Simulation summary

Si (Fd-3m), ordered Mg-for-Si substitution (1 per 16 Si sites), F-43m Si15Mg cell, zero net charge, [111] tensile loading, transverse and shear stresses relaxed
functional: DFT-r2SCAN
σ_true (tension, ε = 15%): 15.2 GPa
σ_true (tension, ε = 17.5%): 15.7 GPa
σ_true (tension, ε = 20%): 15.3 GPa